Computed values

formula & space group & method & result \\
\hline
Al2GaPd4Mg & #166 & r2SCAN & quadrupole coupling size (Ga) 4.34 MHz; highest NQR line (Ga) 2.17 MHz; field gradient Vzz (Al) 0.12 ×10²¹ V/m²; field gradient's asymmetry (Al) 0.00; quadrupole coupling size (Al) 0.426 MHz; highest NQR line (Al) 0.128 MHz \\
GaZn2Ni3 & #164 & r2SCAN & quadrupole coupling size (Ga) 3.10 MHz; highest NQR line (Ga) 1.55 MHz \\
Mg3Rb2S4 & #72 & r²SCAN+rVV10 & quadrupole coupling size (S) 2.01 MHz; highest NQR line (S) 1.03 MHz \\
Cu2RbBr3 & #63 & r²SCAN+rVV10 & quadrupole coupling size (Cu) 15.2 MHz; highest NQR line (Cu) 8.46 MHz \\
In2O2F6 & #69 & r²SCAN+rVV10 & quadrupole coupling size (O) 8.96 MHz; highest NQR line (O) 2.69 MHz \\
UMnRbSe3 & #63 & r²SCAN+rVV10 & quadrupole coupling size (Mn) 33.9 MHz; highest NQR line (Mn) 10.1 MHz \\
Pt6TiSb & #123 & r2SCAN & quadrupole coupling size (Sb) 38.7 MHz; highest NQR line (Sb) 11.6 MHz \\
WTeS & #216 & r2SCAN & quadrupole coupling size (S) 6.83 MHz; highest NQR line (S) 3.41 MHz \\
CrMnRh2 & P4/mmm & r2SCAN & quadrupole coupling size (Mn) 5.64 MHz; highest NQR line (Mn) 1.69 MHz; field gradient Vzz (Rh) 2.40 ×10²¹ V/m²; field gradient's asymmetry (Rh) 0.09 \\
InScZnO4 & #74 & r2SCAN & quadrupole coupling size (Sc) 3.86 MHz; highest NQR line (Sc) 0.819 MHz; field gradient Vzz (In) 2.27 ×10²¹ V/m²; field gradient's asymmetry (In) 0.80; quadrupole coupling size (In) 42.4 MHz; highest NQR line (In) 6.68 MHz \\
Sn2CaSrP2 & #99 & r²SCAN+rVV10 & quadrupole coupling size (Ca) 2.95 MHz; highest NQR line (Ca) 0.632 MHz \\
KZnNpSe3 & Cmcm & r²SCAN+rVV10 & quadrupole coupling size (Zn) 12.1 MHz; highest NQR line (Zn) 3.56 MHz \\
VNa2OF4 & #15 & r²SCAN+U & quadrupole coupling size (O) 1.11 MHz; highest NQR line (O) 0.333 MHz \\
NiNb2Te6 & #12 & r²SCAN+rVV10 & quadrupole coupling size (Nb) 21.9 MHz; highest NQR line (Nb) 3.55 MHz \\
Ga12Co6Ba & #166 & r2SCAN & quadrupole coupling size (Co) 6.59 MHz; highest NQR line (Co) 1.35 MHz \\
VTaNa2Se4 & #187 & r2SCAN & quadrupole coupling size (Ta) 762 MHz; highest NQR line (Ta) 163 MHz; field gradient Vzz (V) 3.34 ×10²¹ V/m²; field gradient's asymmetry (V) 0.66; quadrupole coupling size (V) 4.20 MHz; highest NQR line (V) 0.858 MHz \\
CrCs2F6 & #225 & r²SCAN+U & quadrupole coupling size (Cr) 39.6 MHz; highest NQR line (Cr) 19.8 MHz; field gradient Vzz (F) 8.87 ×10²¹ V/m²; field gradient's asymmetry (F) 0.44 \\
ReCaKH9 & #62 & r2SCAN & quadrupole coupling size (Ca) 1.21 MHz; highest NQR line (Ca) 0.260 MHz; field gradient Vzz (Re) 5.91 ×10²¹ V/m²; field gradient's asymmetry (Re) 0.40; quadrupole coupling size (Re) 277 MHz; highest NQR line (Re) 80.8 MHz \\
Rh5BaSb2 & #71 & r2SCAN & quadrupole coupling size (Sb) 159 MHz; highest NQR line (Sb) 47.7 MHz \\
Cu3IrCa2 & #166 & r2SCAN & quadrupole coupling size (Cu) 37.5 MHz; highest NQR line (Cu) 18.9 MHz \\
GaTa2B & #194 & r2SCAN & quadrupole coupling size (Ga) 55.9 MHz; highest NQR line (Ga) 28.0 MHz; field gradient Vzz (B) 0.07 ×10²¹ V/m²; field gradient's asymmetry (B) 0.00; quadrupole coupling size (B) 0.072 MHz; highest NQR line (B) 0.036 MHz \\
ScHfRhGa & P4mm & r2SCAN & quadrupole coupling size (Ga) 0.705 MHz; highest NQR line (Ga) 0.352 MHz \\
NiSbO9P2 & #62 & r²SCAN+U & quadrupole coupling size (Sb) 171 MHz; highest NQR line (Sb) 51.0 MHz \\
Pd3NiTi2ZrAs4 & #6 & r2SCAN & quadrupole coupling size (Ni) 3.48 MHz; highest NQR line (Ni) 1.75 MHz \\
BiLaCa2N & #123 & r²SCAN+rVV10 & quadrupole coupling size (La) 160 MHz; highest NQR line (La) 34.3 MHz; field gradient Vzz (Bi) 13.8 ×10²¹ V/m²; field gradient's asymmetry (Bi) 0.00; quadrupole coupling size (Bi) 141 MHz; highest NQR line (Bi) 23.5 MHz \\
ScLaTe2 & #166 & r²SCAN+rVV10 & quadrupole coupling size (Sc) 1.18 MHz; highest NQR line (Sc) 0.253 MHz; field gradient Vzz (Te) -0.07 ×10²¹ V/m²; field gradient's asymmetry (Te) 0.00 \\
Al4Ni2HfSc & #38 & r2SCAN & quadrupole coupling size (Hf) 1497 MHz; highest NQR line (Hf) 310 MHz \\
MgMnFeO4 & P4122 & r²SCAN+U & quadrupole coupling size (Mn) 32.6 MHz; highest NQR line (Mn) 9.34 MHz; field gradient Vzz (Fe) 5.35 ×10²¹ V/m²; field gradient's asymmetry (Fe) 0.64 \\
RhNiCaGe2 & #119 & r2SCAN & quadrupole coupling size (Ge) 24.2 MHz; highest NQR line (Ge) 3.83 MHz \\
Zn2CuMg3 & #63 & r2SCAN & quadrupole coupling size (Zn) 12.0 MHz; highest NQR line (Zn) 3.59 MHz \\
Ni2NbTi & #123 & r2SCAN & quadrupole coupling size (Nb) 7.60 MHz; highest NQR line (Nb) 1.27 MHz; field gradient Vzz (Ni) -1.95 ×10²¹ V/m²; field gradient's asymmetry (Ni) 0.00; quadrupole coupling size (Ni) 7.64 MHz; highest NQR line (Ni) 3.82 MHz \\
GaAlAsP & R3m & r2SCAN & quadrupole coupling size (Al) 0.911 MHz; highest NQR line (Al) 0.273 MHz; field gradient Vzz (As) 6.59 ×10²¹ V/m²; field gradient's asymmetry (As) 0.00; quadrupole coupling size (As) 49.6 MHz; highest NQR line (As) 24.8 MHz \\